Computed values

Compound & Space group & System & Functional & Remark & Result \\
\hline
perovskite YScO$_{3}$ & - & (001) surface, 8.1 Å thick film & TM & doubtful: it includes the strain energy of another functional's geometry & specific surface energy 1.62 J m-2 \\
ordered Ta$_{0.8}$Nb$_{0.2}$W & No. 65 & - & PBEsol & - & average DOS within approximately ±0.4 eV of the Fermi level 0.689 states/eV per atom; ω$_{max}$(Γ) of the simulation cell 231.5 cm^-1 \\
Ni$_{3}$Au$_{2}$CuSn$_{6}$ & No. 162 & (10$\bar{1}$0) surface, 6.1 Å thick film & N12 & doubtful: it includes the strain energy of another functional's geometry & specific surface energy 0.91 J m-2 \\
ScHf$_{3}$Ir$_{12}$ & No. 123 & neutral Ir vacancy ($\mathrm{V_{Ir}}$) (site 4 of 5), periodic cell with 32 atoms & HISS & - & average DOS within approximately ±0.4 eV of the Fermi level 0.518 states/eV per atom \\
GeBi$_{2}$Te$_{4}$ & No. 166 & Re-for-Bi substitution ($\mathrm{Re_{Bi}}$), substitution level 1/8 & optB88-vdW & doubtful: it includes the strain energy of another functional's geometry & energy of substitution 2.63 eV \\
RhTeBr & C2/m & sheet, 3 layers & rVV10 & - & average electron effective mass 0.35 mₑ \\
HgGeS & No. 156 & (11$\bar{2}$0) surface, 10.7 Å thick film & r2SCAN & - & specific surface energy 0.23 J m-2 \\
wolframite-type ScTaO$_{4}$ & - & Nb-for-Ta substitution ($\mathrm{Nb_{Ta}}$), substitution level 1/4 & HSE06 & doubtful: it includes the strain energy of another functional's geometry & energy of substitution 0.55 eV \\